MVS gives cobalt metal(111) [Fm-3m, no. 225] (6.0 Å film) a magnetic moment of 1.86 μ_B/atom.
GGA-PBEsol gives a neutral missing In atom (6-fold site) in SnGeIn4Se8 [R3m, no. 160] (28-atom cell) a mean density of states in a window of roughly ±0.4 eV centred on E_F of 0.235 states/eV per atom.
PBEsol0 predicts that a neutral Pb-on-Sn antisite defect in SnPbMg2Se4 [Pmm2, no. 25] (32-atom cell) has a calculated widest DOS gap near the Fermi level E_F of 1.839 eV and a calculated occupied-unoccupied gap of 1.839 eV.
DFT-LDA predicts that a neutral missing Te atom in a sheet of MoWSe2Te2 (36-atom cell, from the pure elements) (remark: doubtful: it includes the strain energy of another functional's geometry) has a defect formation energy of 2.64 eV.
GGA-PBEsol predicts that a neutral Ga-on-Sb antisite (site 2 of 3) in Ga4AlAs2Sb3 [Cm] (30-atom cell, from the pure elements) has a defect formation energy of 1.25 eV.
SevenNet-l3i5 (machine-learned potential) predicts that a neutral O interstitial in La4Zn2In [R-3m] (28-atom cell, from the pure elements) has a defect formation energy of -5.25 eV.
HSE predicts that a substitutional As impurity at the Si site (next to 4 Si) in SiSn [I-4, no. 82] (1 in 15) has a calculated widest DOS gap near the Fermi level E_F of 0.870 eV and a calculated occupied-unoccupied gap of 0.000 eV.
r²SCAN gives the (10-10) surface of LuPtSn [P-62m] (19.1 Å film) a mean NN distance of 2.804 angstrom, a vertical distance between the film's topmost and bottommost nuclei of 17.59 angstrom and a smallest interatomic separation of 2.695 angstrom.
GGA-PBEsol gives Ga3PdIr2(101) [P4/mmm, no. 123] (8.4 Å film) a calculated band gap of 0.00 eV.
GGA-PBEsol gives a (10-10) film of Ba2TiMnSe6 (about 12 Å thick, with S for the outermost Se) a mean density of states in a window of roughly ±0.2 eV centred on E_F of 0.271 states/eV per atom, a spin polarisation of the electronic states near the Fermi level of -13.32 % and a maximum spin magnetic moment on a single atom of 2.646 μB.
rVV10 gives a two-dimensional structure of Bi3Sb3S2Te7 [P1, no. 1] (2 layers) a cleavage energy of 0.42 J m⁻².
GGA-PBEsol gives a neutral Te-on-Mn antisite defect in MnAg2GeTe4 [I-42m, no. 121] (32-atom cell, from the pure elements) a defect formation energy of 1.25 eV.